| Crystal | Symmetry | Functional | Average volume per atom [Å³/atom] |
|---|---|---|---|
| Zr2HfSiC4 | P3m1 | SevenNet-l3i5+D3(BJ) (machine-learned potential) | 15 |
| Ti2GeN | R-3m | LAK | 13 |